Simulation summary

Y₂ScInN₄ (space group No. 69) was studied in HSE06, where its formation energy equals -1.39 eV atom⁻¹.

Within r²SCAN, Sc4CoCu3 (space group P4/mmm) is found to have a formation energy of -0.30 eV atom⁻¹.

MnBO₃ (space group No. 167) was studied in r²SCAN, where its formation energy equals -2.34 eV atom⁻¹.

WMoRu₂ (space group No. 123) was studied in PBEsol, where its formation energy equals 0.06 eV atom⁻¹.